Computed values

- lead(II) oxide, atomically thin sheet: PBE electron affinity (EA) 2.16 eV
- zirconium nitride bromide, atomically thin sheet, same cell size and shape as ZrNCl: revPBE electron affinity (EA) 4.47 eV
- InGaSSe, sheet, -1% biaxial strain in its plane: HSE06@PBE electron affinity (EA) 4.07 eV
- ZrAsBr, atomically thin sheet, uniaxially strained in-plane by +2.4%, normal to a shortest lattice vector, remaining dimensions unchanged: PBEsol (remark: doubtful) electron affinity (EA) 3.60 eV
- indium monotelluride, atomically thin sheet: LDA electron affinity (EA) 3.94 eV
- Sn2GeZnO4, atomically thin sheet: r2SCAN (remark: doubtful) electron affinity (EA) 2.29 eV
- tungsten chromium oxide WCrO6, atomically thin sheet: SCAN (remark: doubtful) electron affinity (EA) 8.35 eV
- GeBiSbTe4, sheet: PBE (remark: doubtful) electron affinity (EA) 4.33 eV